DFT results

At the PET-MAD (a learned potential) level, the Si⁰–Si³⁺–O diffusion step of silicon at the interface between (110)-oriented silicon and SiO2 (structural model G, entry 7, 2.42 Å Si–Si separation, 128° Si–O–Si angle) under a strain of -3.0% shows a migration barrier of 0.98 eV.
At the r²SCAN (VASP, relaxed) level, B substituting for Si in plane 4 (site 1, 4 Si neighbors) at the a-Ti0.50Si0.50/Si interface, sample 1 shows a segregation energy from the bulk of -0.8 eV, a shift of the electron barrier of 0.561 eV and a volume added by the dopant of -12.5 Å³.
At the r²SCAN level, Sb for Si in plane 5 (site 2, with 3 Ge and 1 Si as neighbours) at a contact of amorphous Ni0.50(Si,Ge)0.50 on Si0.5Ge0.5, sample 4 shows a volume added by the dopant of 9.44 Å³, an energy left once the dopant is taken out of 0.0017 eV and a volume change left once the dopant is taken out, in size of 0.33 Å³.
At the LDA (CP2K, on a learned potential's structure, grid ry: 600, mesh ang: 28, transmission mesh ang: 130) level, a Σ3(112) grain boundary in Cu with S in hole 1 shows a specific resistance of 0.635 fΩ m².
According to r²SCAN (VASP, on a learned potential's structure, cutoff ev: 450, grain ang: 15, mesh ang: 32, relaxed ang: 11), Cu Σ5(310) GB model 2 with C_i at site 2 and S_Cu at the tight site has a segregation energy per defect of -0.67 eV and a boundary energy of 0.24 J/m².
According to r²SCAN, As substituting for Si in the amorphous Ti0.50(Si,Ge)0.50 film of a contact to Si0.5Ge0.5 (sample 2, site 3, 7 Ti and 2 Si neighbors) has a volume added by the dopant of 5.24 Å³, an energy left once the dopant is taken out of 0.0051 eV and a volume change left once the dopant is taken out, in size of 1.2 Å³.
According to BEEF-vdW (VASP), O* on Ru_ML/Re(0001) after O2 exposure (1000 L, T = 250 K) has an adsorption energy of the last O atoms of -1.82 eV and a mean O adsorption energy of -2.19 eV.
At the HSE level, O hopping along O-Ge(for Si⁴⁺)-O in amorphous SiO2, model A (around 49: Si-O-Si 131° and 146°) at -2.2% strain shows a migration barrier of 2.12 eV.